{"formula": "rhombohedral MgAl2SnO6", "sg": "#146", "xc": "EV93", "mean electronic relative permittivity": 3.461, "long-wavelength refractive index (mean over directions)": 1.860, "birefringence (extraordinary less ordinary index)": -0.037}